Calculated properties

tetragonal InZn₂AgO₄ in I-42m, under uniaxial strain of -2% in the [110] direction by PBEsol => volume 13.6 Å³/atom
AgIr7 in P4/mmm, -1% biaxial strain in the (110) plane by PBEsol => volume 14.2 Å³/atom
orthorhombic ZnRu₃ in Pmmm by rev-vdW-DF2 => volume 13.6 Å³/atom
tetragonal MgCu₂Sr₂O₂Se₂ in I4/mmm by PBEsol => volume 16.3 Å³/atom
tetragonal ZnAgAu₂ in P4/mmm, P = 6 GPa by HISS => volume 15.9 Å³/atom
orthorhombic SnPbCdS₃ in Pmn2₁ by r2SCAN => volume 24.2 Å³/atom
MgYIn2O in P4/mmm by MACE-MPA-0 (machine-learned potential) => volume 23.1 Å³/atom
MgHfAu2 in Fm-3m by PBEsol => volume 18.0 Å³/atom